DFT results

Au7Rh (space group Fm-3m, #225), on the lattice of Ir7Rh; DFT-r2SCAN; density of states within about 0.2 eV of the Fermi level: 0.411 states/eV per atom
IrCuGa4 (space group P4/mmm); DFT-r2SCAN; density of states within about 0.2 eV of the Fermi level: 0.438 states/eV per atom; Drude plasma energy (mean over directions): 7.238 eV; Drude plasma energy (in the basal plane): 7.436 eV; Drude plasma energy (along c): 6.825 eV; resistivity times mean free path, ρλ (mean over directions): 8.865 10⁻¹⁶ Ω m²; resistivity times mean free path, ρλ (in the basal plane): 8.521 10⁻¹⁶ Ω m²